Relaxed structures from a DFT study of Al on Si's site at the Si core of the 90° Shockley partial in SiC (F-43m)

They can include metastable forms and reference structures, such as a clean host or a free molecule. Learned potentials proposed many of the starting structures, and made any amorphous part.

The defect in the dipole's cell (AlC288Si287, charge -1), relaxed in r2SCAN:
576
Lattice="15.0888 -15.1411 0.0158 16.9147 15.1411 -0.0209 0 0 12.3218" pbc="T T T"
Si 17.459 -12.287 0.011
C 12.054 -10.414 0.01
Si 13.838 -9.778 0.009
C 8.443 -7.881 0.016
C 13.823 -7.883 0.006
Si 15.61 -7.255 0.006
C 15.645 -5.363 0.005
C 20.926 -5.377 0.006
Si 22.7 -4.787 0.023
Si 6.601 -4.691 0.01
Si 17.433 -4.734 0.003
C 22.753 -2.899 0.024
C 27.847 -2.915 0.008
C 6.524 -2.805 0.005
C 17.539 -2.844 0.001
Si 2.877 -2.192 0.01
Si 14.032 -2.195 0.002
C 2.616 -0.307 0.031
C 14.294 -0.313 0.003
Si 0.813 0.323 0.003
Si 6.036 0.375 0.014
C 16.28 2.212 -0.002
C 27.267 2.158 0.005
C 11.069 2.346 -0.005
Si 18.079 2.843 -0.005
Si 29.044 2.83 -0.006
Si 12.817 2.897 0.001
C 18.154 4.734 0.001
C 23.549 4.683 0.028
C 12.867 4.764 0.006
Si 25.352 5.333 0.004
Si 14.626 5.377 0.003
Si 19.95 5.356 0.005
C 9.349 7.254 -0.002
C 14.637 7.255 0.006
C 19.967 7.254 0.002
Si 11.105 7.855 0.02
Si 16.399 7.888 0
Si 21.756 7.89 0.006
C 11.085 9.72 0.048
C 16.364 9.775 -0.004
C 21.731 9.789 -0.004
Si 12.828 10.356 0.006
Si 18.128 10.411 -0.007
C 18.031 12.299 -0.015
Si 14.472 12.908 -0.017
Si 10.906 0.503 0.138
Si 23.544 2.757 0.065
Si 24.523 -2.324 0.171
C 25.057 -0.499 0.606
Si 8.808 0.514 1.176
C 26.591 -0.493 1.316
C 9.411 -2.735 1.447
C 13.05 -12.935 1.547
C 14.737 -10.406 1.549
C 20.029 -10.367 1.532
Si 16.508 -9.773 1.547
C 11.131 -7.886 1.546
C 16.491 -7.884 1.545
C 21.77 -7.868 1.548
Si 12.931 -7.253 1.547
Si 18.264 -7.252 1.544
Si 23.544 -7.294 1.549
C 12.967 -5.352 1.547
C 18.292 -5.368 1.544
C 7.551 -5.298 1.547
Si 20.067 -4.753 1.546
Si 9.368 -4.658 1.507
Si 14.773 -4.728 1.546
C 20.149 -2.867 1.54
C 14.879 -2.836 1.547
Si 16.696 -2.203 1.539
Si 11.336 -2.148 1.526
C 22.172 -0.381 1.49
C 16.937 -0.317 1.526
Si 18.761 0.312 1.498
Si 30.175 0.312 1.511
C 3.243 2.231 1.545
C 13.651 2.221 1.542
C 18.962 2.201 1.528
C 8.481 2.288 1.538
Si 20.795 2.805 1.533
Si 4.978 2.894 1.506
Si 10.19 2.937 1.536
Si 15.424 2.85 1.54
C 15.496 4.737 1.543
C 20.847 4.71 1.543
C 26.244 4.667 1.539
C 10.219 4.794 1.539
Si 6.702 5.408 1.497
Si 11.982 5.377 1.545
Si 17.274 5.369 1.541
C 17.291 7.26 1.541
C 22.668 7.253 1.549
Si 13.746 7.872 1.548
Si 19.071 7.892 1.54
C 13.715 9.75 1.549
C 19.041 9.787 1.536
Si 15.463 10.395 1.537
Si 20.821 10.433 1.535
C 15.371 12.281 1.524
Si 17.11 12.932 1.523
C 16.887 14.822 1.518
Si 14.814 -12.295 1.551
Si 11.132 -9.803 1.551
Si 7.546 -7.228 1.558
C 23.542 -5.442 1.56
Si 25.291 -4.838 1.625
C 3.824 -2.815 1.555
Si 21.924 -2.272 1.554
Si 26.966 -2.329 1.555
Si 5.612 -2.142 1.569
C 5.335 -0.265 1.616
C 11.758 -0.299 1.588
Si 3.484 0.349 1.564
Si 13.498 0.33 1.558
Si 26.269 2.728 1.552
Si 22.654 5.33 1.567
C 11.99 7.244 1.557
C 25.264 -2.994 1.716
C 24.384 2.108 1.656
Si 23.92 0.232 1.869
C 9.099 -0.293 2.9
Si 8.607 -2.107 3.023
C 29.278 -0.336 3.011
Si 21.341 0.269 3.019
Si 27.402 0.264 2.964
Si 7.587 2.939 3.012
C 7.577 4.801 3.043
C 15.707 -12.926 3.093
Si 17.459 -12.286 3.095
C 12.05 -10.422 3.088
C 17.392 -10.4 3.089
Si 13.835 -9.782 3.087
Si 19.153 -9.763 3.078
C 8.443 -7.884 3.096
C 13.823 -7.887 3.086
C 19.13 -7.887 3.084
Si 15.609 -7.256 3.085
Si 20.894 -7.27 3.082
Si 10.238 -7.23 3.083
C 15.646 -5.365 3.084
C 20.901 -5.411 3.089
C 10.258 -5.304 3.07
Si 22.668 -4.846 3.093
Si 12.081 -4.702 3.086
Si 17.432 -4.735 3.083
Si 6.654 -4.635 3.093
C 22.676 -3.018 3.09
C 27.848 -2.903 3.103
C 12.166 -2.806 3.095
C 17.535 -2.846 3.08
C 6.648 -2.673 3.092
Si 2.868 -2.196 3.088
Si 14.024 -2.189 3.09
Si 19.325 -2.223 3.078
C 2.622 -0.307 3.087
C 14.299 -0.306 3.111
C 19.547 -0.333 3.056
Si 0.823 0.324 3.071
Si 10.866 0.348 3.092
Si 16.104 0.325 3.085
C 11.033 2.237 3.069
C 16.288 2.213 3.078
C 21.659 2.158 3.096
C 27.242 2.163 3.065
C 5.819 2.352 3.068
Si 18.087 2.842 3.073
Si 29.032 2.819 3.061
Si 12.794 2.854 3.08
C 12.848 4.736 3.084
C 18.16 4.736 3.078
C 23.546 4.682 3.128
Si 25.353 5.329 3.086
Si 9.338 5.394 3.071
Si 14.617 5.362 3.083
Si 19.956 5.359 3.082
C 14.63 7.245 3.086
C 9.337 7.252 3.083
C 19.977 7.265 3.08
Si 11.105 7.844 3.102
Si 16.395 7.883 3.081
Si 21.772 7.907 3.085
C 11.091 9.699 3.13
C 16.36 9.77 3.077
C 21.763 9.829 3.075
Si 12.826 10.357 3.095
Si 18.124 10.408 3.073
C 18.025 12.296 3.064
Si 14.465 12.916 3.056
Si 6.016 0.504 3.211
Si 23.533 2.758 3.185
Si 24.357 -2.349 3.268
C 23.845 -0.513 3.732
Si 8.11 0.511 4.247
C 22.305 -0.501 4.405
C 26.733 -0.381 4.548
C 13.034 -12.939 4.624
Si 14.806 -12.301 4.629
C 14.732 -10.409 4.629
C 20.027 -10.363 4.631
Si 11.15 -9.781 4.629
Si 16.504 -9.774 4.628
C 11.14 -7.874 4.622
C 16.487 -7.886 4.627
C 21.776 -7.879 4.623
Si 18.259 -7.256 4.623
Si 23.545 -7.287 4.637
Si 7.545 -7.231 4.636
Si 12.936 -7.248 4.624
C 12.972 -5.352 4.621
C 18.286 -5.374 4.625
C 23.543 -5.429 4.646
C 7.55 -5.303 4.632
Si 20.06 -4.765 4.625
Si 9.367 -4.664 4.624
Si 14.776 -4.729 4.623
C 20.135 -2.89 4.622
C 3.807 -2.832 4.623
C 14.886 -2.84 4.623
C 9.405 -2.742 4.621
Si 21.906 -2.328 4.612
Si 26.959 -2.274 4.632
Si 16.698 -2.203 4.621
Si 5.577 -2.143 4.627
C 16.941 -0.318 4.621
Si 3.42 0.336 4.645
Si 13.438 0.341 4.648
Si 18.742 0.316 4.603
Si 30.153 0.309 4.571
C 3.25 2.229 4.623
C 13.646 2.222 4.624
C 18.951 2.206 4.617
C 8.438 2.32 4.559
Si 15.426 2.847 4.619
Si 20.776 2.82 4.621
Si 26.339 2.807 4.637
Si 4.98 2.908 4.617
Si 10.195 2.898 4.598
C 15.495 4.735 4.622
C 20.84 4.721 4.627
C 26.279 4.711 4.621
C 10.215 4.766 4.61
Si 22.648 5.342 4.649
Si 6.699 5.397 4.59
Si 11.981 5.367 4.626
Si 17.274 5.366 4.62
C 11.986 7.235 4.639
C 17.29 7.256 4.62
C 22.665 7.259 4.63
Si 13.746 7.866 4.627
Si 19.07 7.887 4.62
C 13.716 9.741 4.628
C 19.037 9.78 4.613
Si 15.462 10.396 4.616
Si 20.816 10.423 4.613
C 15.369 12.286 4.602
Si 17.11 12.932 4.602
C 16.887 14.824 4.584
Si 25.3 -4.829 4.684
C 25.278 -2.975 4.74
Si 11.296 -2.153 4.651
C 5.164 -0.284 4.68
C 11.581 -0.271 4.694
C 24.557 2.142 4.741
Si 24.988 0.258 4.954
C 7.826 -0.289 5.958
Si 21.513 0.26 6.049
Si 8.32 -2.139 6.092
C 19.634 -0.336 6.103
C 29.36 -0.34 6.126
Si 27.567 0.263 6.082
C 21.69 2.159 6.138
C 5.872 2.256 6.144
Si 7.59 2.931 6.1
C 7.576 4.79 6.129
Si 9.342 5.383 6.149
C 18.03 12.298 6.146
Si 14.47 12.907 6.143
C 15.706 -12.927 6.17
Si 17.459 -12.286 6.173
C 12.053 -10.415 6.171
C 17.393 -10.397 6.169
Si 13.836 -9.778 6.17
Si 19.149 -9.745 6.164
C 8.443 -7.882 6.177
C 13.822 -7.882 6.167
C 19.135 -7.869 6.164
Si 15.608 -7.254 6.167
Si 20.906 -7.257 6.163
Si 10.243 -7.241 6.164
C 15.644 -5.362 6.166
C 20.926 -5.38 6.167
C 10.274 -5.332 6.15
Si 22.699 -4.789 6.184
Si 6.601 -4.694 6.171
Si 12.091 -4.715 6.162
Si 17.432 -4.733 6.164
C 22.753 -2.9 6.185
C 27.845 -2.918 6.169
C 6.524 -2.806 6.166
C 12.197 -2.825 6.161
C 17.538 -2.843 6.162
Si 2.875 -2.194 6.171
Si 14.034 -2.196 6.163
Si 19.336 -2.219 6.153
C 2.614 -0.308 6.192
C 14.297 -0.314 6.164
Si 0.811 0.322 6.164
Si 16.094 0.324 6.152
Si 6.052 0.362 6.176
C 16.284 2.212 6.159
C 27.266 2.158 6.166
C 11.077 2.345 6.154
Si 18.082 2.844 6.156
Si 23.544 2.757 6.226
Si 29.042 2.83 6.155
Si 12.827 2.898 6.161
C 18.155 4.735 6.162
C 23.549 4.683 6.189
C 12.868 4.765 6.167
Si 25.352 5.332 6.165
Si 14.628 5.377 6.164
Si 19.95 5.356 6.166
C 9.339 7.241 6.159
C 14.636 7.255 6.167
C 19.967 7.254 6.163
Si 11.102 7.848 6.181
Si 16.4 7.888 6.161
Si 21.756 7.889 6.167
C 11.081 9.714 6.209
C 16.363 9.775 6.157
C 21.731 9.789 6.157
Si 12.826 10.353 6.167
Si 18.128 10.41 6.154
Si 24.523 -2.325 6.332
Si 10.916 0.501 6.297
C 25.056 -0.5 6.767
Si 8.813 0.504 7.323
C 26.591 -0.494 7.477
C 9.412 -2.741 7.606
C 8.45 2.317 7.613
C 13.049 -12.935 7.706
Si 14.812 -12.295 7.71
C 14.736 -10.405 7.709
C 20.029 -10.368 7.692
Si 11.132 -9.803 7.713
Si 16.507 -9.771 7.708
C 11.13 -7.887 7.708
C 16.49 -7.883 7.706
C 21.774 -7.882 7.699
Si 12.931 -7.253 7.709
Si 18.262 -7.252 7.705
Si 23.545 -7.297 7.713
Si 7.545 -7.23 7.719
C 12.967 -5.352 7.708
C 18.291 -5.368 7.704
C 23.541 -5.446 7.721
C 7.551 -5.299 7.707
Si 20.066 -4.752 7.706
Si 9.369 -4.663 7.667
Si 14.772 -4.728 7.707
C 20.149 -2.866 7.7
C 3.824 -2.814 7.715
C 14.88 -2.836 7.709
Si 21.924 -2.272 7.715
Si 26.965 -2.33 7.716
Si 11.338 -2.151 7.686
Si 16.696 -2.203 7.701
Si 5.611 -2.143 7.728
C 22.172 -0.381 7.65
C 11.76 -0.301 7.748
C 16.938 -0.317 7.688
Si 3.482 0.344 7.724
Si 13.501 0.329 7.719
Si 18.761 0.313 7.66
Si 30.174 0.312 7.672
C 3.258 2.229 7.693
C 13.657 2.22 7.7
C 18.963 2.201 7.69
Si 26.268 2.728 7.713
Si 20.795 2.806 7.695
Si 4.985 2.901 7.682
Si 10.201 2.942 7.686
Si 15.428 2.85 7.701
C 15.497 4.738 7.704
C 20.847 4.71 7.704
C 26.243 4.667 7.7
C 10.219 4.794 7.7
Si 22.654 5.33 7.728
Si 6.698 5.398 7.673
Si 11.986 5.378 7.707
Si 17.275 5.369 7.702
C 11.988 7.243 7.718
C 17.291 7.26 7.702
C 22.668 7.252 7.71
Si 13.746 7.871 7.709
Si 19.071 7.892 7.701
C 13.714 9.749 7.71
C 19.041 9.787 7.697
Si 15.462 10.395 7.698
Si 20.821 10.432 7.696
C 15.37 12.28 7.685
Si 17.109 12.931 7.684
C 16.886 14.821 7.678
Si 25.29 -4.841 7.787
C 5.334 -0.259 7.771
C 24.383 2.108 7.817
C 25.263 -2.995 7.876
Si 23.92 0.232 8.03
C 9.096 -0.293 9.042
Si 27.403 0.264 9.125
C 15.707 -12.926 9.246
C 12.05 -10.422 9.25
C 17.392 -10.401 9.246
Si 13.835 -9.782 9.249
Si 19.153 -9.764 9.246
C 13.823 -7.887 9.247
C 19.13 -7.888 9.243
Si 15.609 -7.256 9.246
Si 20.894 -7.271 9.24
Si 10.237 -7.23 9.245
C 15.646 -5.365 9.245
C 20.901 -5.411 9.243
C 10.258 -5.303 9.231
Si 12.081 -4.702 9.247
Si 17.432 -4.735 9.244
C 17.535 -2.847 9.241
C 6.647 -2.674 9.25
Si 2.868 -2.196 9.249
Si 19.325 -2.223 9.238
Si 8.605 -2.106 9.177
C 2.621 -0.308 9.246
C 19.547 -0.333 9.218
C 29.278 -0.336 9.172
Si 0.823 0.324 9.23
Si 10.863 0.348 9.249
Si 16.104 0.325 9.247
Si 21.341 0.269 9.18
C 11.033 2.236 9.213
C 16.288 2.213 9.24
C 27.242 2.163 9.226
C 5.822 2.349 9.23
Si 18.087 2.842 9.235
Si 29.032 2.819 9.221
Si 7.59 2.936 9.175
Si 12.794 2.853 9.234
C 12.848 4.736 9.245
C 18.16 4.736 9.24
C 7.577 4.799 9.205
Si 25.353 5.329 9.247
Si 9.338 5.393 9.239
Si 14.616 5.362 9.244
Si 19.956 5.359 9.243
C 14.63 7.245 9.246
C 9.337 7.251 9.245
C 19.977 7.264 9.241
Si 16.395 7.882 9.242
Si 21.772 7.907 9.246
C 16.36 9.77 9.238
C 21.763 9.828 9.236
Si 18.124 10.407 9.235
C 18.025 12.295 9.225
Si 14.465 12.916 9.217
Si 17.46 -12.286 9.251
C 8.443 -7.884 9.257
Si 22.668 -4.846 9.254
Si 6.653 -4.635 9.253
C 22.676 -3.018 9.25
C 27.848 -2.903 9.264
C 12.165 -2.805 9.256
Si 14.023 -2.189 9.251
C 14.298 -0.306 9.272
C 21.659 2.158 9.258
Si 23.533 2.758 9.347
C 23.546 4.682 9.29
Si 11.104 7.844 9.265
C 11.091 9.699 9.291
Si 12.826 10.356 9.256
Si 24.357 -2.349 9.429
Si 6.018 0.499 9.376
C 23.845 -0.513 9.892
Si 8.117 0.513 10.401
C 22.305 -0.501 10.566
C 8.476 2.287 10.638
C 26.734 -0.38 10.709
Si 30.154 0.31 10.731
C 16.889 14.825 10.744
C 13.036 -12.938 10.783
Si 14.808 -12.301 10.788
C 14.733 -10.409 10.789
C 20.028 -10.365 10.791
Si 11.15 -9.78 10.79
Si 16.506 -9.776 10.789
C 11.14 -7.873 10.784
C 16.488 -7.887 10.787
C 21.771 -7.867 10.774
Si 18.261 -7.257 10.784
Si 23.544 -7.285 10.801
Si 7.544 -7.23 10.797
Si 12.936 -7.248 10.786
C 12.972 -5.352 10.783
C 18.287 -5.375 10.785
C 23.544 -5.426 10.806
C 7.55 -5.301 10.793
Si 20.061 -4.766 10.784
Si 25.3 -4.827 10.846
Si 9.365 -4.66 10.784
Si 14.776 -4.729 10.785
C 20.135 -2.891 10.782
C 3.806 -2.834 10.784
C 14.886 -2.84 10.785
C 9.403 -2.735 10.779
Si 21.907 -2.328 10.773
Si 26.96 -2.273 10.794
Si 11.294 -2.15 10.811
Si 16.698 -2.204 10.782
Si 5.576 -2.143 10.787
C 5.162 -0.293 10.835
C 16.94 -0.318 10.782
Si 3.422 0.339 10.805
Si 13.432 0.342 10.808
Si 18.742 0.316 10.764
C 3.237 2.23 10.772
C 13.638 2.222 10.783
C 18.95 2.206 10.778
Si 15.421 2.847 10.779
Si 20.775 2.82 10.782
Si 26.339 2.808 10.798
Si 4.976 2.898 10.793
Si 10.187 2.892 10.751
C 15.494 4.735 10.783
C 20.84 4.721 10.788
C 26.279 4.712 10.783
C 10.214 4.765 10.772
Si 22.648 5.342 10.81
Si 6.704 5.404 10.768
Si 11.976 5.366 10.789
Si 17.273 5.365 10.781
C 11.988 7.236 10.8
C 17.289 7.256 10.781
C 22.665 7.259 10.791
Si 13.746 7.866 10.788
Si 19.069 7.887 10.781
C 13.717 9.742 10.789
C 19.036 9.779 10.774
Si 15.462 10.396 10.777
Si 20.815 10.423 10.774
C 15.37 12.286 10.763
Si 17.111 12.933 10.763
C 25.278 -2.973 10.901
C 11.575 -0.269 10.854
C 24.557 2.142 10.902
Si 24.989 0.259 11.115
C 7.822 -0.281 12.122
Si 21.513 0.26 12.21
Si 27.568 0.264 12.243
C 15.704 -12.926 12.331
C 17.393 -10.397 12.329
Si 19.152 -9.747 12.324
C 19.136 -7.869 12.325
Si 20.908 -7.255 12.323
Si 10.242 -7.239 12.325
C 10.273 -5.329 12.311
Si 12.091 -4.713 12.323
C 12.195 -2.823 12.321
Si 19.337 -2.22 12.314
Si 8.317 -2.127 12.254
C 19.635 -0.337 12.264
C 29.361 -0.338 12.287
Si 16.092 0.324 12.313
C 5.784 2.217 12.309
C 21.691 2.159 12.299
Al 7.587 2.929 12.259
C 7.575 4.872 12.292
Si 9.328 5.391 12.311
